RPBE ΔSCF on r2SCAN+rVV10 geometries run on adsorbate-free Co (0001) facet, surface Co atom (bonded to 9 Co, and to Cl of the adsorbate; 0.1 Å above the adsorbate-free surface's top heavy atom; one of 9 alike) beside reacted PCl3 (split into P (on Co) and 3 × Cl (on Co)), adsorption density 1.19 nm⁻² (remark: its lab check passed, but had no case like this; its calibration, in a metal, may not carry over; other products may be lower; about the mean of a spin-split line) finished: EB(Co 2p3/2) (EF = 0, calibrated to one experimental line) = 778.10 eV